Calculations on NaNbO2F2 (space group Pc) with r2SCAN+rVV10 (remark: without LO-TO splitting) yield a highest-frequency Γ mode without LO–TO splitting of 919 cm⁻¹.

Calculations on Ga2TeSe2 (space group Cc) with r²SCAN (remark: without LO-TO splitting) yield a highest-frequency Γ mode without LO–TO splitting of 275 cm⁻¹.

Calculations on PbLa2S4 (space group I-42d) with r2SCAN+rVV10 (remark: without LO-TO splitting) yield a highest-frequency Γ mode without LO–TO splitting of 282 cm⁻¹.

Calculations on In3IBr2 (space group Cmcm) with r2SCAN+rVV10 (remark: without LO-TO splitting) yield a highest-frequency Γ mode without LO–TO splitting of 121 cm⁻¹.

Calculations on pekovite (SrSi2B2O8) with r2SCAN+rVV10 (remark: without LO-TO splitting) yield a highest-frequency Γ mode without LO–TO splitting of 1178 cm⁻¹.

With r²SCAN, we obtain for Be2VO3F3 (space group P21) (remark: without LO-TO splitting) a highest-frequency Γ mode without LO–TO splitting of 1040 cm⁻¹.

Calculations on BaSrNCl (space group R3m) with r2SCAN+rVV10 (remark: without LO-TO splitting) yield a highest-frequency Γ mode without LO–TO splitting of 389 cm⁻¹.

Calculations on Na3PO4 (space group R3c) with r²SCAN (remark: without LO-TO splitting) yield a highest-frequency Γ mode without LO–TO splitting of 1042 cm⁻¹.